First-principles data

C on Si's site near the interface of nitrided SiO2 on the polar faces of 4H-SiC, 0.9 Å into the amorphous SiO2 from interface 2, the C face, (000-1), of 4H-SiC against nitrided SiO2, at a site bonded to 1 C + 3 O by hybrid DFT (HSE06) (remark: one site in one model) → net spin polarization N↑ − N↓ in charge state 0 0.00 μ_B, shortest bond length of the C atom, to O, charge state 0 1.198 Å, IAO charge on the carbon atom (q = 0) 0.57 e